DFT results

AuF<sub>2</sub> [Cmce, no. 64] (ε_[001] = -2%, uniaxial) was studied in rVV10, where its lowest optical phonon at the zone centre (negative if imaginary) equals 63.01 cm⁻¹.

Li5Cu [P4/mmm] was studied in PET-OMAD-S (machine-learned potential), where its formation energy equals 0.02 eV/atom.

InGa<sub>3</sub>Al<sub>2</sub>P<sub>6</sub> [P3m1, no. 156] was studied in GFN1-xTB (tight binding), where its volume equals 22.6 Å³/atom.

Pt<sub>5</sub>S<sub>3</sub>Se<sub>5</sub>Te<sub>2</sub> [P3m1, no. 156] (at a pressure of 2 GPa) was studied in LDA (VWN), where its density of states within about 0.4 eV of the Fermi level equals 0.310 states/eV per atom.